## SnPtS4 (P2/m), sheet, 1 layer
PBE+D3(BJ) results
cleavage energy: 0.42 J/m²

## monoclinic Cd3Br5Cl (Cm)
PBE+D3(BJ) results
bulk modulus: 19 GPa

## MgI2, sheet
HSE06@PBE results
computed band gap: 4.61 eV

## tetragonal SiC (I-4m2), under +0.5% of biaxial strain in the (001) plane
DFT (PBE) results
lattice constant a: 3.112 Å
lattice constant c: 4.380 Å

## trigonal TiPtSe4 (P-3m1)
PBE+D3(BJ) results
density of states within about 0.4 eV of the Fermi level: 0.308 states/eV per atom
shear modulus (Hill average): 32.79 GPa
Young's modulus (Hill average): 81.53 GPa
elastic constant C11: 135.8 GPa
elastic constant C12: 41.38 GPa
elastic constant C13: 26.83 GPa

## orthorhombic NiFe (0 0 1) (Pmma), 12.9 Å film
DFT (PBEsol) results
mean distance to the nearest neighbour: 2.444 Å
distance between the film's outermost nuclei: 11.26 Å
shortest distance between two atoms: 2.413 Å

## TaN (P-62m), (10-10) surface, 7.5 Å film
PET-OMAD-S (machine-learned potential) results
surface energy: 2.49 J/m²

## BaMg2Sb2 (P-3m1)
PET-OMat-S (machine-learned potential) results
formation energy: -0.76 eV per atom